{"compound": "AuCa2Ge3", "space_group": "Fddd", "method": "DFT (r2SCAN)", "calculated band gap with spin-orbit coupling [eV]": 0.00}